Relaxed structures from a DFT study of the aqueous cleavage of the Ge-Si bond of GeH3-SiH3 (a cluster model of SiGe) by acid hydrolysis with H3O⁺; 3 further explicit waters

They can include metastable forms and fragments. Learned potentials proposed many of the starting structures.

The reactants' complex (1 Ge, 15 H, 4 O and 1 Si atoms, charge +1, singlet), relaxed in B3LYP-D4 in a continuum of water:
21
pbc="F F F"
Ge 1.534 0.111 1.275
Si -0.315 1.036 2.476
O 1.306 -1.439 -2.358
O -1.764 -1.648 0.357
O -0.98 -0.41 -1.766
O -0.622 2.105 -1.333
H 1.199 -1.287 0.719
H 2.758 -0.029 2.205
H 1.935 1.016 0.091
H -0.795 0.074 3.501
H 0.106 2.286 3.163
H -1.438 1.357 1.56
H -1.265 2.458 -0.696
H 1.912 -1.289 -1.613
H 1.735 -1.022 -3.122
H -2.342 -2.402 0.154
H -1.301 -0.891 -0.922
H -0.853 0.584 -1.559
H -0.067 -0.799 -2.016
H -0.983 -2.035 0.787
H 0.241 2.224 -0.903

The products' complex (1 Ge, 15 H, 4 O and 1 Si atoms, charge +1, singlet), relaxed in B3LYP-D4 in a continuum of water:
21
pbc="F F F"
Ge -0.113 -1.739 -2.311
Si -0.461 -1.524 1.993
O 0.246 2.219 1.302
O -1.565 1.472 -0.658
O 2.039 0.667 -0.118
O 0.22 0.047 -1.787
H -1.259 -2.202 -1.412
H -0.484 -1.59 -3.785
H 1.234 -2.404 -2.043
H -1.596 -0.904 1.27
H 0.124 -0.538 2.935
H -0.944 -2.704 2.753
H 0.041 1.968 2.218
H 0.471 3.163 1.345
H 1.495 1.211 0.501
H -1.016 1.823 0.084
H -1.823 2.249 -1.179
H 2.379 -0.072 0.411
H 1.006 0.213 -1.136
H -0.566 0.597 -1.404
H 0.573 -1.953 1.021

An intermediate (1 Ge, 15 H, 4 O and 1 Si atoms, charge +1, singlet), relaxed in B3LYP-D4 in a continuum of water:
21
pbc="F F F"
Ge 0.968 0.536 -2.15
Si -2.004 -0.23 -1.853
O 2.272 0.452 1.825
O -0.054 1.793 1.208
O 1.066 -1.926 1.139
O -1.3 -0.621 0.802
H 1.819 0.247 -0.923
H 1.074 -0.41 -3.34
H 0.572 1.979 -2.437
H -2.744 0.749 -1.047
H -2.245 -1.662 -1.634
H -1.995 0.122 -3.289
H -0.512 -1.201 0.962
H -0.492 -0.035 -1.442
H 1.475 1.018 1.672
H 2.476 0.549 2.767
H -0.455 2.306 1.926
H 1.576 -1.135 1.446
H 1.118 -2.563 1.867
H -0.615 0.985 1.12
H -2.002 -0.954 1.38
